formula  space group  system  theory  result
Au3Sn4  R-3m  -  SevenNet-l3i5 (machine-learned potential)  lowest zone-centre optic mode frequency (negative when imaginary) 25.71 cm-1
SnCu<sub>2</sub>Se<sub>2</sub>Te  No. 44  -  MACE-MPA-0 (machine-learned potential)  lowest zone-centre optic mode frequency (negative when imaginary) 54.23 cm-1
Fe<sub>2</sub>LaGe  No. 194  -  PBEsol  lowest zone-centre optic mode frequency (negative when imaginary) 39.71 cm-1
Y<sub>6</sub>SiGe<sub>5</sub>  No. 5  -  SevenNet-l3i5 (machine-learned potential)  lowest zone-centre optic mode frequency (negative when imaginary) 70.70 cm-1
Y2InGa2Sb5  I4mm  -  MACE-MPA-0 (machine-learned potential)  lowest zone-centre optic mode frequency (negative when imaginary) -38.14 cm-1
GaIn<sub>3</sub>N<sub>2</sub>As<sub>2</sub>  No. 8  -  SevenNet-l3i5 (machine-learned potential)  lowest zone-centre optic mode frequency (negative when imaginary) 46.71 cm-1
tetragonal SmFe2C2  I4/mmm, tetragonal  -  PBEsol  lowest zone-centre optic mode frequency (negative when imaginary) 107.0 cm-1
ZnNi<sub>9</sub>P<sub>2</sub>  No. 123  -  PBEsol  lowest zone-centre optic mode frequency (negative when imaginary) 85.67 cm-1
Al<sub>6</sub>K  No. 221  -  PET-OMAD-S (machine-learned potential)  lowest zone-centre optic mode frequency (negative when imaginary) -30.89 cm-1
Ti2VAu  P4/mmm  -  PET-OMat-S (machine-learned potential)  lowest zone-centre optic mode frequency (negative when imaginary) 122.2 cm-1
AuPS<sub>2</sub>  No. 6  -  rev-vdW-DF2  lowest zone-centre optic mode frequency (negative when imaginary) 96.62 cm-1
Al<sub>4</sub>In<sub>2</sub>YTb  No. 123  -  MACE-MPA-0 (machine-learned potential)  lowest zone-centre optic mode frequency (negative when imaginary) 80.26 cm-1
YInGaScN<sub>4</sub>  No. 6  -  PBEsol  lowest zone-centre optic mode frequency (negative when imaginary) 86.31 cm-1; mean clamped-ion dielectric constant 6.771; orientationally averaged refractive index in the long-wavelength limit 2.602
Ga<sub>2</sub>In<sub>3</sub>N<sub>5</sub>  No. 119  -  SevenNet-l3i5 (machine-learned potential)  lowest zone-centre optic mode frequency (negative when imaginary) 80.74 cm-1
Cu<sub>3</sub>NiBa<sub>2</sub>Si<sub>2</sub>  No. 156  -  HSE06  lowest zone-centre optic mode frequency (negative when imaginary) 37.67 cm-1
ScZn<sub>2</sub>LiO<sub>4</sub>  No. 121  -  PBEsol  lowest zone-centre optic mode frequency (negative when imaginary) 146.6 cm-1; mean clamped-ion dielectric constant 3.978; orientationally averaged refractive index in the long-wavelength limit 1.994; refractive index difference n<sub>e</sub> − n<sub>o</sub> 0.033
Sr2CoGa2O6  C2/m  -  PET-OMat-S (machine-learned potential)  lowest zone-centre optic mode frequency (negative when imaginary) -80.32 cm-1
Sr<sub>2</sub>SH<sub>2</sub>  No. 164  -  PBEsol  lowest zone-centre optic mode frequency (negative when imaginary) 101.2 cm-1; photon energy at which the absorption coefficient reaches 10 μm⁻¹ 3.099 eV; R(589 nm) 15.50 %; n at 589 nm 2.299; absorption index k at 589 nm 0.000; n at 193 nm 2.109
Pd<sub>4</sub>Zr<sub>3</sub>Sb<sub>4</sub>  No. 121  -  PET-MAD-S 1.6 (machine-learned potential)  lowest zone-centre optic mode frequency (negative when imaginary) 73.43 cm-1
SrRh2S6  P-31m  -  HSE06  lowest zone-centre optic mode frequency (negative when imaginary) -58.72 cm-1
C<sub>20</sub>H<sub>14</sub>N<sub>2</sub>S<sub>6</sub>  No. 14  P = 1.5 GPa  r2SCAN+D3(BJ)  lowest zone-centre optic mode frequency (negative when imaginary) 38.82 cm-1
AuCuCe<sub>2</sub>O<sub>2</sub>S<sub>2</sub>  No. 11  -  SevenNet-l3i5 (machine-learned potential)  lowest zone-centre optic mode frequency (negative when imaginary) -56.50 cm-1
NiMn<sub>5</sub>  No. 189  -  SevenNet-l3i5 (machine-learned potential)  lowest zone-centre optic mode frequency (negative when imaginary) 153.9 cm-1
Mg<sub>2</sub>TeSe<sub>5</sub>  No. 15  -  MACE-MPA-0 (machine-learned potential)  lowest zone-centre optic mode frequency (negative when imaginary) -62.85 cm-1